Computed values

## K₂Ni(C₄O₂S₂)₂·2H₂O (space group P2₁/c, #14)
r²SCAN+rVV10 results
electron mass (along b): 5.8 m_e
electron mass (normal to the ab plane): 33 m_e

## TlGeAsO₆ (space group P312, #149)
DFT (r2SCAN) results
electron mass (in the ab plane): 0.20 m_e
electron mass (along c): 0.18 m_e

## ZrZnCa₂S₅ (space group Cmc2₁, #36)
DFT (r2SCAN) results
electron mass (along a): 0.24 m_e
electron mass (along c): 1.5 m_e
electron mass (along b): 9.9 m_e

## NaK₃P₂O₇ (space group C222₁, #20)
DFT (r2SCAN) results
electron mass (along c): 0.51 m_e
electron mass (along a): 0.54 m_e
electron mass (along b): 0.54 m_e

## NpRh₂K₂Se₆ (space group C2/m, #12)
r²SCAN+rVV10 results
electron mass (along b): 1.5 m_e
electron mass (at 14° from c): 2.4 m_e
electron mass (at 14° from the normal to the bc plane): 3.6 m_e

## LiRbTeI₆ (space group P312, #149)
r²SCAN+rVV10 results
electron mass (in the ab plane): 1.7 m_e
electron mass (along c): 0.96 m_e

## EuBa₃Br₄F₄ (space group P4mm, #99)
r²SCAN+rVV10 results
electron mass (in the ab plane): 0.42 m_e
electron mass (along c): 1.3 m_e

## V₃Tl₂RbF₁₂ (space group R-3m, #166)
r²SCAN+U results
electron mass (in the ab plane): 6.1 m_e

## C₁₅H₁₈N₂O₃ (space group P-1, #2)
r²SCAN+rVV10 results
electron mass (at 4° from [1−10]): 4.0 m_e
electron mass (at 4° from c): 29 m_e

## FeThAsN (space group P4/nmm, #129)
DFT (r2SCAN) results
electron mass (in the ab plane): 0.54 m_e
electron mass (along c): 2.1 m_e

## TlAlGeS3 (space group P21/m)
DFT (r2SCAN) results
electron mass (along b): 0.31 m_e
electron mass (normal to the ab plane): 0.87 m_e
electron mass (along a): 0.92 m_e

## olivine CoLiPO₄
r²SCAN+U results
electron mass (along b): 10 m_e
electron mass (along a): 21 m_e